Calculated properties

beta-N4Si3, As_N defect, N sublattice position coordinated by 3 Si atoms, mean separation 1.74 Å, total spin magnetization 1 μB (charge state -1), 0 μB (charge state -2), metastable state of the -2 defect
functional: HISS
remark: one charge is never the lowest (negative U); such values missed their lab check
relaxation energy (charge -1, from the geometry of charge -2): 1.97 eV
Huang Rhys factor (charge -1, from the geometry of charge -2): 37
effective phonon energy (charge -1, along the -1/-2 configuration coordinate): 50 meV
relaxation energy (charge -2, from the geometry of charge -1): 1.51 eV
Huang Rhys factor (charge -2, from the geometry of charge -1): 26
effective phonon energy (charge -2, along the -1/-2 configuration coordinate): 53 meV

low quartz (O2Si), P_O defect, spin magnetic moments of 0 and 1 μB in charge states +3 and +2, respectively
functional: HSE06 hybrid DFT
remark: it has rearranged away from the named sites; one charge is never the lowest (negative U); a lower electronic state was found; an unsure charge correction; such values missed their lab check
relaxation energy (charge +3, from the geometry of charge +2): 1.97 eV
relaxation energy (charge +2, from the geometry of charge +3): 2.66 eV

wurtzite GaN in P63mc, B on Ga's site, net spin 1 μB at charge +1 and 0 μB at charge 0
functional: DD-r²SCAN
remark: from an extrapolated curve; such values missed their lab check
relaxation energy (charge +1, from the geometry of charge 0): 1.61 eV
Huang Rhys factor (charge +1, from the geometry of charge 0): 40

HfO2 in Pca21, Y on Hf's site, net spin 1 μB at charge 0 and 0 μB at charge -1
functional: HSE06 hybrid DFT
remark: the same atoms are lower as another defect; from an extrapolated curve; such values missed their lab check
relaxation energy (charge 0, from the geometry of charge -1): 0.98 eV
Huang Rhys factor (charge 0, from the geometry of charge -1): 30

4H-SiC in P63mc, Ca on Si's site, on the quasi-cubic site of Si, net spin 1 μB at charge -1 and 0 μB at charge -2
functional: HISS
remark: such values missed their lab check
relaxation energy (charge -1, from the geometry of charge -2): 0.51 eV
Huang Rhys factor (charge -1, from the geometry of charge -2): 8.9
effective phonon energy (charge -1, along the -1/-2 configuration coordinate): 51 meV
relaxation energy (charge -2, from the geometry of charge -1): 0.53 eV
Huang Rhys factor (charge -2, from the geometry of charge -1): 9.0
effective phonon energy (charge -2, along the -1/-2 configuration coordinate): 53 meV

AlN, Si_N defect, overall spin moment 0 μB when the defect charge is +5, 1 μB when it is +4, metastable arrangement when it is +4
functional: DD-r²SCAN
remark: the same atoms are lower as another defect; it has rearranged away from the named sites; one charge is never the lowest (negative U); an unsure charge correction; such values missed their lab check
relaxation energy (charge +5, from the geometry of charge +4): 2.21 eV
relaxation energy (charge +4, from the geometry of charge +5): 1.54 eV

Si, (Vac_Si–Cl_i) defect complex, spin magnetic moments of 1 and 0 μB in charge states +2 and +1, respectively
functional: DD-r²SCAN
remark: may be a broken-symmetry spin state; such values missed their lab check
relaxation energy (charge +2, from the geometry of charge +1): 0.08 eV
Huang Rhys factor (charge +2, from the geometry of charge +1): 4.6
effective phonon energy (charge +2, along the +2/+1 configuration coordinate): 18 meV
relaxation energy (charge +1, from the geometry of charge +2): 0.07 eV
Huang Rhys factor (charge +1, from the geometry of charge +2): 4.1
effective phonon energy (charge +1, along the +2/+1 configuration coordinate): 18 meV